Simulation summary

Formula; Space group; System; Functional; Result
ordered PbZr₀.₇₅Ti₀.₂₅O₃; R3c; -; r2SCAN; "calculated density 7.85 g/cc; formation energy ΔEcp relative to the most competing phases 36 meV/atom; cohesive energy per atom 6.01 eV/atom"
Mn₂GaCr₃Se₈; R3̄m; -; r²SCAN, Reuss's bound at 300 K; BR (300 K, r2SCAN) 69.6 GPa
HgIn₂Se₂; P6̄m2; -; an independent-particle absorption spectrum (r²SCAN, shifted to HSE06's gap); "calculated absorption onset relative to the band gap 0.09 eV; birefringence value (Δn) at λ = 589 nm 0.308; optical constant n at 589 nm 3.10"
Ni₂PdPtO₆; R3; -; r²SCAN+U; K0 201 GPa
IrBe2; I4/mmm; -; r2SCAN; cell volume per atom 10 Å³/atom
MgV₂S₄; Pnnm; -; r²SCAN+rVV10; formation energy -1.3 eV/atom
LiMg₃B₈C₈; P2; -; r2SCAN; magnetic moment 0.0 μB/atom
Ag₂PdO₃; R32; -; HSE06; calculated energy gap 1.3 eV
BaSn2(OH)6; R-3; -; r2SCAN; cell volume per atom 14 Å³/atom
Mo₂TcGe(210); P4₂/mmc; -; PBEsol; surface formation energy 2.5 J/m2
BaLaY₃Si₃O₁₃; P2₁; -; Boltzmann equation in the hybrid HSE06; "κC/(κP + κC) at 300 K (phonon BTE, HSE06) 37.24 %; anisotropy factor κ_lat(max)/κ_lat(min) at T = 300 K from the BTE with the HSE06 hybrid functional 1.15; lattice contribution to the thermal conductivity at 300 K, minimized over direction (Boltzmann equation, HSE06 hybrid functional) 1.27 W/(m·K); HSE06 average phonon linewidth-to-frequency ratio at 300 K 3.0 %; HSE06-BTE ⟨κl⟩ at 300 K 1.38 W/(m·K)"
Ni5Si3; C2/c; (111) surface, no spin; r2SCAN; surface formation energy 2.0 J/m2
Cu₁₄ZnSi₄; I4̄2d; -; r2SCAN; K0 159 GPa
Al5Se8; P-4; gap: HSE06; r²SCAN+rVV10, with independent particles; "thickness giving an optical density (OD) of 3 at a wavelength of 193 nm 51 nm; real part of the film's complex refractive index at 193 nm 2.32; optical constant k of the film at 193 nm 2.02"
Ca₃Co₂O₆; R3̄c; -; r2SCAN; cell volume per atom 11 Å³/atom
AuCu3-type YbSn₃(221); -; -; r2SCAN; E_vac − EF 3.8 eV